First-principles data

MS-B86bl run on double perovskite ZnUBa2O6, neutral uranium on the barium site (U_Ba), 40-atom cell finished: total spin moment ms of the cell = 4 μB, maximum spin magnetic moment on a single atom = 1.480 μB
r2SCAN run on Sn3Si5 (Pmm2), neutral F interstitial, 32-atom cell finished: greatest distance moved by any host atom = 0.037 Å
PBEsol run on hexagonal InMo4GeC2 (P-6m2) finished: cell volume per atom = 13.7 Å3/atom
HSE06 run on hexagonal ZnKP (P6_3/mmc) finished: formation energy per atom = -0.52 eV/atom